Within MACE-MPA-0+D3(BJ) (machine-learned potential), C22H8NiO6S12 (P21/c) (3 GPa) (remark: doubtful: it relaxed to a cell whose proportions differ from the given one's by over 8%; without LO-TO splitting) is found to have a top optical phonon of 3253 cm-1.

B5N3PAs (Imm2) was studied in PBEsol (remark: doubtful), where its hole mass (harmonic mean over directions) equals 0.269 m_e.